First-principles data

## trigonal Ti₂CoPt₂Si₄ (P3̄m1, #164)
r²SCAN results
calculated bandgap: 0.00 eV

## trigonal sodium hexafluoroiridate(IV) (Na₂IrF₆) (P3̄1m, #162)
HISS results
calculated bandgap: 3.28 eV

## monoclinic SnSi₄O₉ (C2, #5), at 6 gigapascals
GW (G₀W₀@r2SCAN) results
calculated bandgap: 5.31 eV

## hexagonal HfV₆P₄ (P6̄m2, #187)
PBEsol+DMFT results
calculated bandgap: 0.00 eV

## PtZn8 (I4/mmm)
HSE results
calculated bandgap: 0.00 eV

## orthorhombic Ti₄BC (Imma, #74), at 4 gigapascals
GGA-PBEsol results
calculated bandgap: 0.00 eV

## Co3NiAl2 (Cm), +1.6% biaxial strain in the (100) plane, other dimensions held
HSEsol results
calculated bandgap: 0.00 eV

## rhombohedral In₂Ga₃Al₂P₇ (R3m, #160), +1.5% axial strain in the [11̄00] direction
HSE results
calculated bandgap: 1.81 eV